crystal & symmetry & functional & formation energy per atom [eV/atom] \\
\hline
IrMgSr$_2$O$_6$ & #87 & r²SCAN & -2.3 \\
Pd$_4$NiSr$_2$Ge$_3$ & #115 & r²SCAN & -0.6 \\
Ta14NbW & Cmmm & r²SCAN & 0.0 \\
TiZrHf$_2$N & #123 & r²SCAN & -0.8 \\
Zr$_5$Y & #189 & r²SCAN & 0.0 \\
SrSnB2S6 & R-3 & r²SCAN & -0.8 \\
Pd$_3$Te$_4$ & #166 & r2SCAN+rVV10 & -0.3 \\
Ga$_2$Eu$_3$ & #15 & r²SCAN & -0.5 \\
ZnRa$_2$PoO$_6$ & #225 & r²SCAN & -1.9 \\
tetragonal erbium cobalt germanide ErCo2Ge2 & I4/mmm, no. 139 & r²SCAN & -0.6 \\
YSiBO$_5$ & #144 & r²SCAN & -3.2 \\
InNbTi$_2$ & #123 & r²SCAN & -0.2 \\
In$_2$La$_3$Ge & #164 & r²SCAN & -0.7 \\
Tl3La2HoSe6 & C2/m & r2SCAN+rVV10 & -1.6 \\
FeLa$_2$Ge$_3$ & #69 & r²SCAN & -0.7 \\
Bi$_3$TiNbO$_9$ (bismuth titanium niobate) & #4 & r²SCAN & -2.2 \\